Calculations on a neutral Al vacancy (site 1 of 4) in WMoCuAl9 (P312) (36-atom cell) with DFT (r2SCAN) yield a mean radial displacement of the defect's first coordination shell (positive outward) of -0.043 Å and a maximum change in position of a host atom of 0.302 Å.

Calculations on V_Zr⁰ in NbSbZr (Pnma) (cell size N_atoms = 24) with DFT (r2SCAN) yield a mean radial displacement of the defect's first coordination shell (positive outward) of -0.051 Å and a maximum change in position of a host atom of 0.156 Å.

With DFT (r2SCAN), we obtain for Vac_C⁰ in CInTiV (P6₃mc) (cell size N_atoms = 32) a mean radial displacement of the defect's first coordination shell (positive outward) of 0.035 Å and a maximum change in position of a host atom of 0.041 Å.

Calculations on V_Te⁰ (site 1 of 2) in AsLa₄Te₃ (R3̄m) (cell size N_atoms = 32) with DFT (r2SCAN) yield a mean radial displacement of the defect's first coordination shell (positive outward) of -0.038 Å and a maximum change in position of a host atom of 0.082 Å.

With DFT (r2SCAN), we obtain for Al_Mn⁰ in Al₈Mn₄Sc (I4/mmm) (cell size N_atoms = 26) a mean radial displacement of the defect's first coordination shell (positive outward) of 0.074 Å and a maximum change in position of a host atom of 0.107 Å.

With DFT (r2SCAN), we obtain for V_Cl⁰ in BrCl₃Cs₄ (Pm3̄m) (cell size N_atoms = 32) a mean radial displacement of the defect's first coordination shell (positive outward) of 0.061 Å and a maximum change in position of a host atom of 0.064 Å.

With DFT (r2SCAN), we obtain for V_Hg⁰ (next to 4 S) in Hg₃S₄Te₄Zn₅ (Pm) (cell size N_atoms = 32) a mean radial displacement of the defect's first coordination shell (positive outward) of -0.133 Å and a maximum change in position of a host atom of 0.690 Å.

With DFT (r2SCAN), we obtain for V_Pt⁰ (site 1 of 3) in Pt₅RhY₂ (Pbam) (cell size N_atoms = 32) a mean radial displacement of the defect's first coordination shell (positive outward) of -0.022 Å and a maximum change in position of a host atom of 0.164 Å.

Calculations on Te_Sb⁰ in SbTeY₂ (R3̄m) (cell size N_atoms = 28) with DFT (r2SCAN) yield a mean radial displacement of the defect's first coordination shell (positive outward) of 0.059 Å and a maximum change in position of a host atom of 0.060 Å.

With DFT (r2SCAN), we obtain for a neutral Co-on-Ti antisite (next to 1 Co, 5 Cu and 8 Ti) in Ti4RuCoCu2 (P4mm) (32-atom cell) a mean radial displacement of the defect's first coordination shell (positive outward) of -0.052 Å and a maximum change in position of a host atom of 0.178 Å.

With DFT (r2SCAN), we obtain for P_Nb⁰ (site 1 of 4) in AsNb₂P (P1) (cell size N_atoms = 24) a mean radial displacement of the defect's first coordination shell (positive outward) of 0.004 Å and a maximum change in position of a host atom of 0.088 Å.

Calculations on V_Al⁰ (site 2 of 3) in Ag₃Al₄AuSr₂ (P4̄m2) (cell size N_atoms = 30) with DFT (r2SCAN) yield a mean radial displacement of the defect's first coordination shell (positive outward) of -0.018 Å and a maximum change in position of a host atom of 0.203 Å.

Calculations on V_Ti⁰ (next to 6 N) in C₂N₂TaTi₃ (R3̄m) (cell size N_atoms = 32) with DFT (r2SCAN) yield a mean radial displacement of the defect's first coordination shell (positive outward) of 0.092 Å and a maximum change in position of a host atom of 0.093 Å.

Calculations on V_Rb⁰ (7-fold site) in Rb₂Se₂Te (Cc) (cell size N_atoms = 30) with DFT (r2SCAN) yield a mean radial displacement of the defect's first coordination shell (positive outward) of 0.081 Å and a maximum change in position of a host atom of 0.293 Å.

With r²SCAN+D3(BJ), we obtain for V_Hf⁰ (site 1 of 4) in Hf₄SSe₃Te₄ (Pm) (cell size N_atoms = 24) a mean radial displacement of the defect's first coordination shell (positive outward) of -0.227 Å and a maximum change in position of a host atom of 1.791 Å.

With DFT (r2SCAN), we obtain for V_P⁰ (site 1 of 5) in Al₆Ga₄P₅Sb₅ (P1) (cell size N_atoms = 40) a mean radial displacement of the defect's first coordination shell (positive outward) of -0.147 Å and a maximum change in position of a host atom of 0.505 Å.

With DFT (r2SCAN), we obtain for V_In⁰ (site 3 of 5) in Ga₃In₅P₈ (Cm) (cell size N_atoms = 32) a mean radial displacement of the defect's first coordination shell (positive outward) of -0.285 Å and a maximum change in position of a host atom of 0.301 Å.

Calculations on V_Si⁰ (site 5 of 6) in Si₃Sn (P1) (cell size N_atoms = 32) with DFT (r2SCAN) yield a mean radial displacement of the defect's first coordination shell (positive outward) of -0.602 Å and a maximum change in position of a host atom of 2.249 Å.

Calculations on V_F⁰ (site 1 of 3) in F₆Rb₃Rh (P1̄) (cell size N_atoms = 30) with DFT (PBEsol) yield a mean radial displacement of the defect's first coordination shell (positive outward) of -0.259 Å and a maximum change in position of a host atom of 0.541 Å.

Calculations on a neutral C vacancy (site 2 of 5) in TaNbC2 (P-1) (32-atom cell) with DFT (r2SCAN) yield a mean radial displacement of the defect's first coordination shell (positive outward) of 0.057 Å and a maximum change in position of a host atom of 0.078 Å.

Calculations on a neutral Sn-on-Si antisite (site 5 of 6) in SnSi6 (C2/m) (42-atom cell) with DFT (PBEsol) yield a mean radial displacement of the defect's first coordination shell (positive outward) of 0.174 Å and a maximum change in position of a host atom of 0.176 Å.

Calculations on a neutral Se-on-Ag antisite in LiAgGa2Se4 (I-4) (32-atom cell) with DFT (r2SCAN) yield a mean radial displacement of the defect's first coordination shell (positive outward) of 0.086 Å and a maximum change in position of a host atom of 0.614 Å.

Calculations on V_Ti⁰ (site 2 of 2) in O₈Ti₃W (P2/m) (cell size N_atoms = 24) with DFT (r2SCAN) yield a mean radial displacement of the defect's first coordination shell (positive outward) of 0.267 Å and a maximum change in position of a host atom of 0.796 Å.

Calculations on Zr_Hf⁰ (site 2 of 3) in C₂Hf₃Sn₂Zr (P3m1) (cell size N_atoms = 32) with DFT (r2SCAN) yield a mean radial displacement of the defect's first coordination shell (positive outward) of 0.022 Å and a maximum change in position of a host atom of 0.023 Å.